Simulation summary

1. a-SiO₂ with 4.1 OH/nm², etch step (*O)2Si(OH)2 + HF(g) → (*O)2SiF(OH) + H2O(g) (HF replacing OH, with a neighbouring group of the surface as the proton's relay), initial d(Si–O) = 1.60, 1.63, 1.64, 1.64 Å at one Si site, 1.45 nm² supercell: HSE06-D3(BJ)//r²SCAN+rVV10 (remark: r2SCAN+rVV10 missed its lab check on barriers; one patch of a glass that a learned potential made; one site of one small amorphous model; the surface is metastable, as it has a lower form) activation energy E_a, referenced to the adsorbed state 0.99 eV, transition-state energy relative to the separated reactants 0.25 eV, energy barrier of the back reaction from the adsorbed products 0.45 eV
2. adsorbate-free Si(001)-(2×1), reaction SnH4(g) → SnH3* + H* (dissociative adsorption) at the two atoms of one dimer (bare Si and bare Si), 2.36 nm² slab cell: RPBE//r²SCAN+rVV10 (remark: r2SCAN+rVV10 missed its lab check on barriers; a barrierless path may exist) E_a (relative to the adsorbed state) 0.03 eV, transition-state energy relative to the separated reactants -0.18 eV, reverse barrier 1.75 eV